Crystal; Symmetry; Theory; Energy loss at the strongest EEL peak by time-dependent density functional theory [eV]
MgBeS4; P21/c; time-dependent LDA; 20.5